Relaxed structures from a DFT study of the reaction O-H* + SiMe3(NHSiMe3) + MeNH2 → O-SiMe3* + SiMe3(NH2) + MeNH2 (first ligand exchange) on α-cristobalite SiO2(101) with 4.9 single silanols per nm²

They can include metastable forms, forms that only their symmetry keeps from distorting, and reference structures, such as a clean host or a free molecule. Many lattices were held, and may come from another functional. Learned potentials proposed many of the starting structures, and made any amorphous part.

A slab (7 C, 40 H, 2 N, 64 O and 34 Si atoms), relaxed in r2SCAN+rVV10 with the first 40 atoms held:
147
Lattice="12.8567 0 0 -2.0524 12.6918 0 0 0 27.5" pbc="T T F"
H 7.08 2.814 6
H 3.353 5.987 6
H -0.375 9.16 6
H 8.755 12.333 6
H 1.73 0.184 6.474
H 10.859 3.357 6.474
H 7.132 6.53 6.474
H 3.405 9.703 6.474
O 5.86 1.102 7.332
O 2.133 4.275 7.332
O 11.262 7.448 7.332
O 7.535 10.621 7.332
Si 6.589 2.542 7.355
Si 2.862 5.715 7.355
Si -0.866 8.888 7.355
Si 8.264 12.061 7.355
Si 2.254 0.295 7.843
O 9.267 0.518 7.773
Si 11.383 3.467 7.843
O 5.539 3.691 7.773
Si 7.656 6.64 7.843
O 1.812 6.864 7.773
Si 3.929 9.813 7.843
O 10.941 10.037 7.773
O 0 2.816 7.898
O 9.129 5.989 7.898
O 5.402 9.162 7.898
O 1.675 12.335 7.898
Si 5.232 0.017 8.345
O 2.383 1.84 8.29
Si 1.505 3.19 8.345
O 11.512 5.013 8.29
Si 10.634 6.363 8.345
O 7.785 8.186 8.29
Si 6.907 9.536 8.345
O 4.058 11.358 8.29
O 7.806 2.577 8.414
O 4.078 5.75 8.414
O 0.351 8.923 8.414
O 9.481 12.096 8.414
Si 1.649 8.06 8.847
Si 9.108 1.721 8.852
O 10.408 2.679 8.863
Si 5.377 4.891 8.851
O 6.679 5.849 8.864
O 2.951 9.019 8.867
Si 10.785 11.239 8.856
O -0.774 12.198 8.864
O 5.214 0.673 9.822
O 1.525 3.858 9.807
O 10.652 7.018 9.82
O 6.9 10.174 9.83
O 5.19 4.297 10.342
O 1.442 7.418 10.314
O 8.942 1.151 10.355
O 10.635 10.665 10.364
O 0.074 2.202 11.225
Si 0.848 3.626 11.244
O 9.167 5.383 11.232
Si 4.56 0.472 11.284
Si 9.971 6.788 11.258
O 5.43 8.575 11.304
Si 6.228 9.983 11.285
O 1.715 11.748 11.287
O 3.556 1.686 11.642
O -0.19 4.827 11.559
O 8.966 8.008 11.594
O 5.238 11.21 11.618
Si 1.926 7.667 11.837
Si 9.409 1.393 11.888
Si 5.66 4.548 11.87
Si -1.761 10.904 11.904
O 7.129 3.934 12.144
O 3.39 7.045 12.1
O 2.064 9.248 12.095
O 10.88 0.795 12.178
O 9.52 2.966 12.243
O 5.803 6.124 12.183
O -0.3 10.301 12.228
O -1.661 12.475 12.253
O 5.747 0.501 12.381
Si 12.435 1.171 12.381
O 2.004 3.684 12.366
Si 8.671 4.332 12.371
O 11.124 6.802 12.395
Si 4.921 7.464 12.376
O 7.418 10.004 12.391
Si 1.276 10.626 12.375
Si -0.406 5.932 12.724
Si 8.741 9.14 12.728
O 8.359 0.616 12.836
Si 3.313 2.821 12.788
O 4.604 3.807 12.845
O 0.862 6.933 12.816
O 10.013 10.133 12.838
Si 5.008 12.333 12.777
O -0.155 1.864 13.833
O 8.916 5.022 13.833
O 5.087 8.032 13.889
O 1.664 11.135 13.87
H 0.772 1.848 14.13
H 9.834 4.991 14.142
O -0.75 5.188 14.135
H 2.613 11.088 14.077
O 2.906 2.203 14.215
H 5.999 8.116 14.193
O 8.398 8.434 14.167
O 4.676 11.68 14.213
H -0.37 4.31 14.271
H 8.742 7.544 14.31
H 6.301 2.664 14.36
H 8.103 11.893 14.398
H 3.52 1.71 14.844
H 5.455 11.287 14.763
H 7.506 1.575 15.048
H -0.258 12.134 15.009
H 4.908 0.229 15.316
C 6.826 2.398 15.28
H 7.107 9.923 15.328
C 7.836 11.83 15.454
H 7.438 3.261 15.565
N 6.76 10.835 15.616
H 9.522 0.12 15.76
N 4.452 0.836 16.001
H 8.737 11.592 16.029
C -0.393 12.44 16.047
H 1.108 0.693 16.066
H 2.13 10.346 16.408
H 4.153 3.901 16.486
H -1.019 11.688 16.541
H 6.51 10.748 16.597
Si 5.654 1.947 16.651
Si 1.234 12.6 16.948
C 4.795 3.482 17.267
C 1.956 10.919 17.323
H 5.539 4.244 17.524
H 7.154 0.244 17.621
H 2.909 11.013 17.852
C 6.662 1.141 18.012
H 1.281 10.33 17.953
H 4.181 3.308 18.153
H 2.446 1.77 18.371
H 7.447 1.818 18.366
C 2.922 0.802 18.55
H 6.067 0.842 18.878
H 2.214 0.195 19.125
H 3.798 0.966 19.182

A slab (7 C, 40 H, 2 N, 64 O and 34 Si atoms), relaxed in r2SCAN+rVV10 with the first 40 atoms held:
147
Lattice="12.8567 0 0 -2.0524 12.6918 0 0 0 27.5" pbc="T T F"
H 7.08 2.814 6
H 3.353 5.987 6
H -0.375 9.16 6
H 8.755 12.333 6
H 1.73 0.184 6.474
H 10.859 3.357 6.474
H 7.132 6.53 6.474
H 3.405 9.703 6.474
O 5.86 1.102 7.332
O 2.133 4.275 7.332
O 11.262 7.448 7.332
O 7.535 10.621 7.332
Si 6.589 2.542 7.355
Si 2.862 5.715 7.355
Si -0.866 8.888 7.355
Si 8.264 12.061 7.355
Si 2.254 0.295 7.843
O 9.267 0.518 7.773
Si 11.383 3.467 7.843
O 5.539 3.691 7.773
Si 7.656 6.64 7.843
O 1.812 6.864 7.773
Si 3.929 9.813 7.843
O 10.941 10.037 7.773
O 0 2.816 7.898
O 9.129 5.989 7.898
O 5.402 9.162 7.898
O 1.675 12.335 7.898
Si 5.232 0.017 8.345
O 2.383 1.84 8.29
Si 1.505 3.19 8.345
O 11.512 5.013 8.29
Si 10.634 6.363 8.345
O 7.785 8.186 8.29
Si 6.907 9.536 8.345
O 4.058 11.358 8.29
O 7.806 2.577 8.414
O 4.078 5.75 8.414
O 0.351 8.923 8.414
O 9.481 12.096 8.414
Si 9.107 1.72 8.851
O 10.408 2.677 8.864
Si 5.379 4.892 8.853
O 6.68 5.85 8.865
Si 1.65 8.066 8.853
O 2.954 9.02 8.868
Si 10.779 11.237 8.853
O -0.774 12.193 8.865
O 5.251 0.635 9.833
O 1.531 3.823 9.831
O 10.653 7.03 9.809
O 6.902 10.186 9.823
O 8.923 1.149 10.348
O 5.196 4.31 10.35
O 10.575 10.655 10.345
O 1.458 7.489 10.355
O 9.193 5.36 11.208
Si 9.967 6.782 11.239
Si 4.586 0.413 11.282
O 0.104 2.16 11.274
Si 0.876 3.58 11.283
O 5.441 8.554 11.256
Si 6.235 9.972 11.276
O 1.714 11.707 11.297
O 3.584 1.648 11.58
O -0.149 4.791 11.605
O 8.946 7.98 11.583
O 5.237 11.189 11.629
Si 9.414 1.38 11.876
Si 5.676 4.539 11.882
Si 1.933 7.702 11.888
Si 11.063 10.852 11.879
O 10.878 0.751 12.117
O 7.149 3.936 12.141
O -0.327 10.22 12.097
O 9.544 2.952 12.229
O 5.788 6.113 12.227
O 3.4 7.082 12.152
O 11.145 6.806 12.349
O 2.046 9.258 12.29
O -1.659 12.416 12.259
O 5.743 0.449 12.409
Si 12.424 1.105 12.393
O 2.035 3.618 12.416
Si 8.699 4.32 12.359
Si 4.948 7.482 12.37
O 7.411 9.97 12.386
Si 1.204 10.641 12.415
Si 3.366 2.749 12.748
Si -0.411 5.928 12.723
Si 8.723 9.098 12.738
O 8.356 0.633 12.835
O 4.624 3.764 12.838
O 0.883 6.905 12.847
O 10.002 10.082 12.83
Si 5.041 12.321 12.786
O 8.944 5.02 13.813
O -0.236 1.749 13.873
O 5.151 8.129 13.851
O 1.443 11.283 13.88
H 9.857 4.973 14.137
H 6.065 8.3 14.128
O 8.371 8.361 14.15
H 0.662 1.734 14.23
O 3.057 2.003 14.163
O -0.835 5.272 14.15
H 3.427 1.119 14.284
H 8.695 7.46 14.274
O 4.904 11.674 14.26
H -1.319 8.276 14.511
H 2.006 10.729 14.517
H 4.078 11.211 14.461
H -0.281 4.597 14.56
H 3.571 5.759 14.695
H 3.686 9.168 14.923
H 1.067 7.106 15.049
H -0.441 9.683 15.108
H 1.368 3.885 15.239
C -1.099 8.861 15.409
N 2.983 9.676 15.465
H 2.26 8.972 15.646
H 10.814 9.305 15.74
C 3.721 5.8 15.78
H 4.31 6.697 15.991
H 4.32 4.925 16.052
N 1.117 7.116 16.066
C 1.29 4.125 16.307
H 10.999 5.879 16.536
H 0.241 4.074 16.619
H 4.478 10.643 16.599
Si 2.081 5.794 16.66
H 1.826 3.32 16.821
Si -0.326 7.823 16.75
C 3.57 10.061 16.762
H 2.865 10.687 17.313
C 11.319 6.53 17.354
H 3.819 9.194 17.385
H 10.426 7.003 17.777
H 0.775 9.742 17.882
H 11.75 5.896 18.135
C 0.129 8.917 18.197
C 2.288 5.985 18.505
H -0.772 9.355 18.638
H 2.756 6.94 18.763
H 2.925 5.185 18.894
H 1.333 5.927 19.036
H 0.65 8.369 18.987

A slab (7 C, 40 H, 2 N, 64 O and 34 Si atoms), relaxed in r2SCAN+rVV10 with the first 40 atoms held:
147
Lattice="12.8567 0 0 -2.0524 12.6918 0 0 0 27.5" pbc="T T F"
H 7.08 2.814 6
H 3.353 5.987 6
H -0.375 9.16 6
H 8.755 12.333 6
H 1.73 0.184 6.474
H 10.859 3.357 6.474
H 7.132 6.53 6.474
H 3.405 9.703 6.474
O 5.86 1.102 7.332
O 2.133 4.275 7.332
O 11.262 7.448 7.332
O 7.535 10.621 7.332
Si 6.589 2.542 7.355
Si 2.862 5.715 7.355
Si -0.866 8.888 7.355
Si 8.264 12.061 7.355
Si 2.254 0.294 7.843
O 9.266 0.518 7.774
Si 11.383 3.467 7.843
O 5.539 3.691 7.774
Si 7.656 6.64 7.843
O 1.812 6.864 7.774
Si 3.929 9.813 7.843
O 10.942 10.037 7.774
O 0 2.816 7.898
O 9.129 5.989 7.898
O 5.402 9.162 7.898
O 1.675 12.335 7.898
Si 5.232 0.017 8.345
O 2.383 1.84 8.29
Si 1.505 3.19 8.345
O 11.512 5.013 8.29
Si 10.634 6.363 8.345
O 7.785 8.186 8.29
Si 6.907 9.536 8.345
O 4.058 11.358 8.29
O 7.806 2.577 8.414
O 4.078 5.75 8.414
O 0.351 8.923 8.414
O 9.48 12.096 8.414
Si 1.649 8.061 8.849
Si 9.108 1.721 8.851
O 10.408 2.678 8.865
Si 5.378 4.891 8.851
O 6.679 5.85 8.865
O 2.952 9.019 8.868
Si 10.784 11.239 8.855
O -0.774 12.197 8.866
O 5.227 0.669 9.822
O 1.527 3.848 9.813
O 10.659 7.018 9.82
O 6.896 10.173 9.832
O 5.193 4.299 10.344
O 1.442 7.435 10.322
O 8.936 1.149 10.353
O 10.62 10.664 10.36
O 0.077 2.192 11.241
O 9.182 5.372 11.223
Si 4.566 0.461 11.278
Si 0.858 3.614 11.255
Si 9.981 6.78 11.257
O 5.436 8.564 11.306
Si 6.23 9.975 11.29
O 1.728 11.733 11.278
O 3.558 1.676 11.619
O -0.174 4.818 11.574
O 8.97 7.995 11.596
O 5.241 11.199 11.641
Si 1.929 7.673 11.847
Si 9.41 1.386 11.884
Si 5.669 4.539 11.873
Si 11.093 10.891 11.896
O 7.142 3.932 12.139
O 3.391 7.043 12.1
O 2.071 9.25 12.134
O 10.879 0.776 12.162
O 9.532 2.958 12.241
O 5.801 6.114 12.2
O -0.301 10.281 12.191
O -1.658 12.46 12.26
O 5.745 0.495 12.383
Si 12.432 1.153 12.384
O 2.015 3.661 12.377
Si 8.686 4.325 12.364
O 11.131 6.793 12.396
Si 4.923 7.458 12.381
O 7.424 9.992 12.392
Si 1.266 10.627 12.375
Si -0.397 5.929 12.733
Si 8.746 9.127 12.728
O 8.358 0.619 12.836
Si 3.329 2.796 12.779
O 4.62 3.782 12.844
O 0.868 6.933 12.825
O 10.019 10.118 12.837
Si 5.008 12.334 12.788
O -0.18 1.829 13.848
O 8.933 5.019 13.824
O 5.086 8.028 13.893
O 1.59 11.171 13.871
H 9.852 4.986 14.133
O -0.744 5.191 14.146
H 2.533 11.18 14.106
H 0.734 1.777 14.177
O 2.944 2.152 14.201
H 5.995 8.081 14.211
O 8.405 8.422 14.168
O 4.679 11.706 14.235
H 6.538 2.486 14.288
H -0.355 4.319 14.292
H 8.764 7.539 14.318
H 8.125 11.848 14.308
H 3.583 1.699 14.823
H 5.465 11.309 14.772
H -0.224 12.354 15.216
H 7.635 1.585 15.335
C 6.953 2.44 15.299
H 7.099 9.917 15.286
H 7.546 3.348 15.448
C 7.894 11.798 15.373
H 5.134 0.331 15.476
N 6.791 10.841 15.58
H 9.626 0.102 15.686
H 4.286 4.172 15.652
H 8.807 11.531 15.916
N 4.593 0.95 16.084
H 1.298 0.981 16.283
H 2.111 10.444 16.343
C -0.286 12.683 16.256
Si 5.616 2.295 16.582
H 6.577 10.766 16.57
C 4.597 3.855 16.651
H -0.945 11.993 16.793
Si 3.451 0.03 17.06
H 5.185 4.667 17.092
H 3.694 3.738 17.257
C 2.055 10.989 17.288
H 3.055 11.004 17.734
H 1.403 10.417 17.956
C 6.435 2.024 18.246
H 6.847 1.013 18.332
H 7.267 2.727 18.357
C 3.246 0.827 18.74
H 3.071 1.905 18.681
H 5.759 2.184 19.089
H 2.373 0.386 19.232
H 4.109 0.659 19.389

A slab (3 C, 24 H, 64 O and 33 Si atoms), relaxed in r2SCAN+rVV10 with the first 40 atoms held:
124
Lattice="12.8567 0 0 -2.0524 12.6918 0 0 0 27.5" pbc="T T F"
H 7.08 2.814 6
H 3.353 5.987 6
H -0.375 9.16 6
H 8.755 12.333 6
H 1.73 0.184 6.474
H 10.859 3.357 6.474
H 7.132 6.53 6.474
H 3.405 9.703 6.474
O 5.86 1.102 7.332
O 2.133 4.275 7.332
O 11.262 7.448 7.332
O 7.535 10.621 7.332
Si 6.589 2.542 7.355
Si 2.862 5.715 7.355
Si -0.866 8.888 7.355
Si 8.264 12.061 7.355
Si 2.254 0.295 7.843
O 9.267 0.518 7.773
Si 11.383 3.467 7.843
O 5.539 3.691 7.773
Si 7.656 6.64 7.843
O 1.812 6.864 7.773
Si 3.929 9.813 7.843
O 10.941 10.037 7.773
O 0 2.816 7.898
O 9.129 5.989 7.898
O 5.402 9.162 7.898
O 1.675 12.335 7.898
Si 5.232 0.017 8.345
O 2.383 1.84 8.29
Si 1.505 3.19 8.345
O 11.512 5.013 8.29
Si 10.634 6.363 8.345
O 7.785 8.186 8.29
Si 6.907 9.536 8.345
O 4.058 11.358 8.29
O 7.806 2.577 8.414
O 4.078 5.75 8.414
O 0.351 8.923 8.414
O 9.481 12.096 8.414
Si 10.775 11.238 8.848
Si 9.109 1.72 8.853
O 10.409 2.678 8.864
Si 5.378 4.893 8.855
O 6.681 5.848 8.865
Si 1.65 8.066 8.854
O 2.954 9.02 8.867
O -0.772 12.187 8.868
O 5.254 0.618 9.845
O 1.534 3.833 9.823
O 10.674 7.012 9.819
O 6.925 10.174 9.826
O 10.519 10.665 10.335
O 8.94 1.153 10.355
O 5.189 4.327 10.358
O 1.447 7.498 10.355
O 0.137 2.116 11.232
O 9.208 5.333 11.2
O 5.465 8.517 11.243
Si 4.618 0.383 11.309
Si 0.878 3.557 11.265
Si 9.994 6.748 11.251
Si 6.261 9.93 11.272
O 1.755 11.672 11.323
O 3.611 1.608 11.629
O -0.172 4.736 11.608
O 8.969 7.946 11.588
O 5.256 11.144 11.617
Si 9.422 1.374 11.888
Si 5.672 4.539 11.892
Si 1.918 7.681 11.894
Si 11.042 10.829 11.855
O -0.349 10.173 11.981
O 10.895 0.762 12.14
O 7.147 3.931 12.128
O 3.397 7.078 12.115
O 9.538 2.942 12.262
O 5.781 6.104 12.278
O 2.013 9.234 12.331
O -1.661 12.383 12.276
O 5.778 0.399 12.435
Si 12.451 1.093 12.378
O 2.043 3.603 12.387
Si 8.694 4.313 12.358
O 11.15 6.75 12.384
Si 4.935 7.477 12.375
O 7.427 9.927 12.392
Si 1.156 10.607 12.386
Si -0.397 5.871 12.744
Si 8.738 9.054 12.749
O 8.365 0.61 12.832
Si 3.365 2.745 12.755
O 4.63 3.748 12.847
O 0.882 6.858 12.832
O 10.013 10.051 12.836
Si 5.078 12.26 12.787
O -0.155 1.785 13.835
O 8.919 5.033 13.807
O 5.101 8.172 13.841
O 1.231 11.264 13.857
H 0.767 1.782 14.139
O 2.995 2.044 14.182
H 9.82 4.98 14.158
O -0.755 5.162 14.167
H 6.001 8.211 14.196
O 8.411 8.315 14.161
O 4.97 11.562 14.24
H -0.398 4.279 14.324
H 8.695 7.396 14.251
H 4.728 10.629 14.269
H 3.426 1.205 14.383
H -0.002 8.509 14.689
H -1.283 9.707 14.923
C -0.332 9.341 15.32
H 2.966 9.224 15.398
Si 0.961 10.675 15.402
H -0.53 12.569 15.969
C 2.564 10.002 16.056
H 3.316 10.791 16.155
H -0.522 8.935 16.319
C 0.37 12.124 16.406
H 3.181 0.215 16.498
H 2.422 9.552 17.044
H 0.115 11.806 17.423

A slab (3 C, 24 H, 64 O and 33 Si atoms), relaxed in r2SCAN+rVV10 with the first 40 atoms held:
124
Lattice="12.8567 0 0 -2.0524 12.6918 0 0 0 27.5" pbc="T T F"
H 7.08 2.814 6
H 3.353 5.987 6
H -0.375 9.16 6
H 8.755 12.333 6
H 1.73 0.184 6.474
H 10.859 3.357 6.474
H 7.132 6.53 6.474
H 3.405 9.703 6.474
O 5.86 1.102 7.332
O 2.133 4.275 7.332
O 11.262 7.448 7.332
O 7.535 10.621 7.332
Si 6.589 2.542 7.355
Si 2.862 5.715 7.355
Si -0.866 8.888 7.355
Si 8.264 12.061 7.355
Si 2.254 0.295 7.843
O 9.267 0.518 7.773
Si 11.383 3.467 7.843
O 5.539 3.691 7.773
Si 7.656 6.64 7.843
O 1.812 6.864 7.773
Si 3.929 9.813 7.843
O 10.941 10.037 7.773
O 0 2.816 7.898
O 9.129 5.989 7.898
O 5.402 9.162 7.898
O 1.675 12.335 7.898
Si 5.232 0.017 8.345
O 2.383 1.84 8.29
Si 1.505 3.19 8.345
O 11.512 5.013 8.29
Si 10.634 6.363 8.345
O 7.785 8.186 8.29
Si 6.907 9.536 8.345
O 4.058 11.358 8.29
O 7.806 2.577 8.414
O 4.078 5.75 8.414
O 0.351 8.923 8.414
O 9.481 12.096 8.414
Si 10.774 11.237 8.849
Si 9.108 1.72 8.854
O 10.409 2.677 8.864
Si 5.379 4.894 8.853
O 6.682 5.848 8.865
Si 1.65 8.066 8.854
O 2.954 9.021 8.866
O -0.774 12.187 8.868
O 5.256 0.628 9.841
O 1.528 3.823 9.829
O 10.67 7.01 9.82
O 6.929 10.179 9.823
O 10.518 10.657 10.334
O 8.934 1.152 10.357
O 5.188 4.333 10.358
O 1.457 7.491 10.353
O 0.107 2.127 11.249
O 9.21 5.325 11.202
Si 9.987 6.746 11.25
O 5.457 8.52 11.227
Si 4.603 0.394 11.298
Si 0.865 3.559 11.272
Si 6.255 9.932 11.262
O 1.727 11.691 11.283
O 3.609 1.629 11.621
O -0.167 4.756 11.612
O 8.953 7.939 11.582
O 5.246 11.143 11.603
Si 9.404 1.365 11.895
Si 5.668 4.551 11.892
Si 1.92 7.7 11.892
Si 11.033 10.824 11.858
O -0.356 10.173 11.994
O 7.14 3.939 12.133
O 3.395 7.097 12.14
O 10.875 0.754 12.154
O 9.521 2.933 12.275
O 5.78 6.116 12.277
O 2.022 9.261 12.291
O -1.677 12.381 12.266
O 5.755 0.394 12.434
Si 12.433 1.088 12.386
O 2.025 3.594 12.401
Si 8.689 4.311 12.363
O 11.14 6.759 12.385
Si 4.938 7.491 12.374
O 7.417 9.929 12.388
Si 1.154 10.625 12.362
Si -0.397 5.893 12.744
Si 8.726 9.05 12.742
O 8.34 0.597 12.832
Si 3.363 2.756 12.757
O 4.621 3.768 12.845
O 0.873 6.892 12.83
O 10.006 10.038 12.834
Si 5.051 12.248 12.78
O 8.915 5.036 13.809
O 5.144 8.203 13.831
O 1.253 11.302 13.816
O -0.167 1.759 13.851
O 8.386 8.305 14.15
H 0.753 1.745 14.155
O 3.019 2.055 14.188
H 9.817 4.982 14.161
O -0.75 5.191 14.172
H 8.673 7.387 14.241
H 6.051 8.194 14.173
H 4.87 10.56 14.225
O 4.896 11.524 14.22
H -0.363 4.325 14.349
H 3.56 1.3 14.447
H 1.176 8.415 15.098
H -1.321 10.124 15.248
H 2.786 9.098 15.341
Si 1.044 10.868 15.413
H -1.22 11.872 15.479
C 1.741 9.163 15.663
C -0.78 10.915 15.777
H 2.985 12.265 16.029
H 3.519 0.419 16.418
C 1.967 12.137 16.412
H 1.7 8.876 16.718
H -0.968 10.785 16.847
H 2.046 11.822 17.457

A slab (3 C, 24 H, 64 O and 33 Si atoms), relaxed in r2SCAN+rVV10 with the first 40 atoms held:
124
Lattice="12.8567 0 0 -2.0524 12.6918 0 0 0 27.5" pbc="T T F"
H 7.08 2.814 6
H 3.353 5.987 6
H -0.375 9.16 6
H 8.755 12.333 6
H 1.73 0.184 6.474
H 10.859 3.357 6.474
H 7.132 6.53 6.474
H 3.405 9.703 6.474
O 5.86 1.102 7.332
O 2.133 4.275 7.332
O 11.262 7.448 7.332
O 7.535 10.621 7.332
Si 6.589 2.542 7.355
Si 2.862 5.715 7.355
Si -0.866 8.888 7.355
Si 8.264 12.061 7.355
Si 2.254 0.295 7.843
O 9.267 0.518 7.773
Si 11.383 3.467 7.843
O 5.539 3.691 7.773
Si 7.656 6.64 7.843
O 1.812 6.864 7.773
Si 3.929 9.813 7.843
O 10.941 10.037 7.773
O 0 2.816 7.898
O 9.129 5.989 7.898
O 5.402 9.162 7.898
O 1.675 12.335 7.898
Si 5.232 0.017 8.345
O 2.383 1.84 8.29
Si 1.505 3.19 8.345
O 11.512 5.013 8.29
Si 10.634 6.363 8.345
O 7.785 8.186 8.29
Si 6.907 9.536 8.345
O 4.058 11.358 8.29
O 7.806 2.577 8.414
O 4.078 5.75 8.414
O 0.351 8.923 8.414
O 9.481 12.096 8.414
Si 9.107 1.721 8.851
O 10.408 2.677 8.864
Si 5.378 4.89 8.852
O 6.679 5.849 8.865
Si 1.651 8.065 8.854
O 2.954 9.02 8.866
Si 10.781 11.238 8.855
O -0.774 12.194 8.866
O 5.252 0.664 9.82
O 1.527 3.835 9.823
O 10.66 7.013 9.819
O 6.896 10.167 9.832
O 5.189 4.293 10.342
O 8.928 1.151 10.352
O 1.452 7.488 10.351
O 10.589 10.67 10.357
O 0.054 2.186 11.239
O 9.152 5.387 11.223
O 1.73 11.697 11.233
Si 4.569 0.423 11.255
Si 0.846 3.6 11.26
Si 9.966 6.788 11.252
O 5.435 8.557 11.313
Si 6.235 9.965 11.292
O 3.543 1.632 11.571
O -0.17 4.813 11.582
O 8.967 8.013 11.572
O 5.244 11.199 11.619
Si 9.392 1.402 11.884
Si 5.651 4.525 11.879
Si 1.919 7.699 11.889
Si 11.056 10.89 11.895
O 3.381 7.075 12.142
O -0.329 10.282 12.149
O 10.851 0.777 12.172
O 9.525 2.974 12.229
O 7.124 3.923 12.15
O 5.766 6.097 12.215
O 2.042 9.269 12.254
O -1.683 12.459 12.263
O 5.718 0.455 12.389
Si 12.403 1.149 12.386
O 2.001 3.617 12.395
Si 8.666 4.335 12.365
O 11.117 6.786 12.39
Si 4.924 7.464 12.406
O 7.417 9.987 12.398
Si 1.222 10.652 12.371
Si 3.324 2.745 12.731
Si -0.414 5.926 12.737
Si 8.732 9.113 12.741
O 8.317 0.661 12.836
O 4.595 3.742 12.826
O 0.851 6.93 12.835
O 10.003 10.112 12.846
Si 5.013 12.326 12.764
O -0.208 1.838 13.845
O 8.904 5.02 13.828
O 1.469 11.339 13.834
O 5.113 8.044 13.908
O 2.983 1.999 14.142
O -0.77 5.188 14.146
O 8.397 8.358 14.145
H 0.704 1.802 14.17
H 9.816 4.987 14.153
H 6.023 8.189 14.201
H 2.365 11.233 14.184
O 4.758 11.637 14.191
H 3.331 1.106 14.258
H -0.397 4.31 14.296
H 8.713 7.452 14.252
H 7.69 12.043 14.989
H 7.392 10.359 15.442
H 7.578 1.521 15.722
C 7.181 11.397 15.713
Si 5.358 11.745 15.747
C 7.067 0.781 16.348
H 5.997 1.009 16.326
H 4.519 9.485 16.259
C 4.419 10.472 16.719
H 7.632 11.579 16.694
H 3.352 10.71 16.77
H 7.413 0.924 17.376
H 4.787 10.406 17.747

A slab (3 C, 24 H, 64 O and 33 Si atoms), relaxed in r2SCAN+rVV10 with the first 40 atoms held:
124
Lattice="12.8567 0 0 -2.0524 12.6918 0 0 0 27.5" pbc="T T F"
H 7.08 2.814 6
H 3.353 5.987 6
H -0.375 9.16 6
H 8.755 12.333 6
H 1.73 0.184 6.474
H 10.859 3.357 6.474
H 7.132 6.53 6.474
H 3.405 9.703 6.474
O 5.86 1.102 7.332
O 2.133 4.275 7.332
O 11.262 7.448 7.332
O 7.535 10.621 7.332
Si 6.589 2.542 7.355
Si 2.862 5.715 7.355
Si -0.866 8.888 7.355
Si 8.264 12.061 7.355
Si 2.254 0.294 7.843
O 9.266 0.518 7.774
Si 11.383 3.467 7.843
O 5.539 3.691 7.774
Si 7.656 6.64 7.843
O 1.812 6.864 7.774
Si 3.929 9.813 7.843
O 10.942 10.037 7.774
O 0 2.816 7.898
O 9.129 5.989 7.898
O 5.402 9.162 7.898
O 1.675 12.335 7.898
Si 5.232 0.017 8.345
O 2.383 1.84 8.29
Si 1.505 3.19 8.345
O 11.512 5.013 8.29
Si 10.634 6.363 8.345
O 7.785 8.186 8.29
Si 6.907 9.536 8.345
O 4.058 11.358 8.29
O 7.806 2.577 8.414
O 4.078 5.75 8.414
O 0.351 8.923 8.414
O 9.48 12.096 8.414
Si 10.775 11.237 8.849
Si 9.108 1.719 8.854
O 10.409 2.676 8.865
Si 5.379 4.894 8.853
O 6.682 5.849 8.866
Si 1.651 8.066 8.853
O 2.954 9.021 8.868
O -0.773 12.188 8.869
O 5.254 0.628 9.842
O 1.529 3.824 9.829
O 10.67 7.012 9.82
O 6.929 10.182 9.822
O 10.522 10.654 10.332
O 8.933 1.148 10.355
O 5.191 4.334 10.358
O 1.458 7.489 10.351
O 9.216 5.329 11.211
O 5.464 8.522 11.227
Si 4.608 0.4 11.303
O 0.109 2.134 11.253
Si 0.869 3.564 11.274
Si 9.992 6.75 11.254
Si 6.26 9.935 11.263
O 1.73 11.698 11.297
O 3.614 1.635 11.626
O -0.158 4.764 11.615
O 8.96 7.943 11.59
O 5.249 11.144 11.608
Si 9.41 1.362 11.89
Si 5.676 4.552 11.89
Si 1.929 7.701 11.887
Si 11.042 10.826 11.853
O -0.348 10.171 11.991
O 10.881 0.746 12.144
O 7.147 3.938 12.133
O 3.403 7.094 12.131
O 9.529 2.93 12.266
O 5.789 6.118 12.274
O 2.034 9.263 12.279
O -1.665 12.384 12.254
O 5.765 0.403 12.433
Si 12.436 1.086 12.382
O 2.031 3.599 12.401
Si 8.697 4.307 12.365
O 11.148 6.766 12.386
Si 4.945 7.491 12.372
O 7.423 9.936 12.387
Si 1.161 10.622 12.366
Si -0.39 5.903 12.746
Si 8.733 9.059 12.745
O 8.35 0.597 12.834
Si 3.368 2.764 12.76
O 4.627 3.775 12.845
O 0.882 6.899 12.831
O 10.013 10.046 12.833
Si 5.057 12.252 12.782
O 8.924 5.019 13.817
O 5.145 8.2 13.83
O 1.263 11.277 13.829
O -0.171 1.743 13.854
H 0.746 1.723 14.165
O 3.023 2.076 14.197
H 9.826 4.964 14.165
O -0.746 5.207 14.177
H 6.052 8.197 14.173
O 8.391 8.328 14.16
H 4.858 10.571 14.231
O 4.901 11.534 14.225
H 8.7 7.419 14.27
H -0.321 4.368 14.385
H 3.595 1.359 14.496
H 1.341 8.383 15.126
H -1.249 9.993 15.162
H 2.91 9.155 15.366
Si 1.071 10.828 15.422
H -1.239 11.715 15.549
C 1.863 9.166 15.684
C -0.755 10.758 15.77
H 2.926 12.332 16.038
H 3.412 0.398 16.429
C 1.918 12.147 16.425
H 1.834 8.888 16.743
H -0.954 10.521 16.82
H 2.018 11.84 17.471
